Computed values

With r2SCAN+rVV10, we obtain for P63/mmc Sm(0001) on P63/mmc WS2(0001) (remark: this method failed a lab check: work of separation) an interfacial work of separation of 1.37 J/m².

Calculations on P21/c La2SiO5(10-1) on Fd-3m Gd2Ti2O7(110) with r2SCAN+rVV10 with HSE06 band edges (remark: 4f levels left out) yield a VBO (La2SiO5 − Gd2Ti2O7) of -0.338 eV and a CBO (La2SiO5 − Gd2Ti2O7) of 1.41 eV.

Calculations on P63/mmc K3Sb(0001) on P42/mnm TiO2(101) with r2SCAN+rVV10 yield an interfacial work of separation of 0.550 J/m², a shortest interfacial contact distance of 2.57 Å and an interface dipole of -2.30 eV.

With r2SCAN+rVV10, we obtain for W(110) in contact with ZrSiO4(101) (zircon structure) a metal–substrate distance of 2.16 Å.

Calculations on a fcc Cu(110) contact on cubic CsBr(110) with r2SCAN+rVV10 with HSE06 band edges (remark: this method failed a lab check: a barrier's change between two metals on one substrate) yield a Φ_Bn of 2.09 eV and a Φ_Bp of 3.48 eV.

With r2SCAN+rVV10, we obtain for Im-3m Ta(110) on Pm-3m ThTe(110) an interfacial work of separation of 2.76 J/m², a shortest interfacial contact distance of 2.92 Å and a Φ(Ta) − Φ(ThTe) of 2.33 eV.

With r2SCAN+rVV10, we obtain for cubic perovskite RbCaF3(100) with a spinel ZnRh2O4(100) overlayer an interfacial work of separation of 1.07 J/m², a shortest interfacial contact distance of 2.04 Å and an interface dipole of 0.687 eV.

With r2SCAN+rVV10, we obtain for Fm-3m MgS(100) on I-42m Cu2ZnSiTe4(001) an interfacial work of separation of 0.470 J/m², a shortest interfacial contact distance of 2.28 Å and an interface dipole of -0.852 eV.